FeCo(11-20) slab (P-6m2), 4.8-Å-thick slab
functional: GGA-PBEsol
remark: doubtful
density of states within about 0.2 eV of the Fermi level: 2.716 states/eV per atom

Cs2FCl (R-3m), ε_biaxial = -1.2%, strain plane (0001) in the ordered-cell basis
functional: HSE06@PBE
calculated widest gap near the Fermi level: 6.539 eV
calculated gap between filled and empty levels: 6.539 eV

S (P3_121), substitutional Se, sublattice concentration 1/27
functional: GGA-PBE
lattice constant a: 5.144 Å
lattice constant c: 4.428 Å
mean distance from the doped site to its 2 nearest neighbours: 2.231 Å
change in volume per atom: -0.048 %

Mg6AlSn (P-6m2)
functional: GGA-PBE
bulk modulus: 43 GPa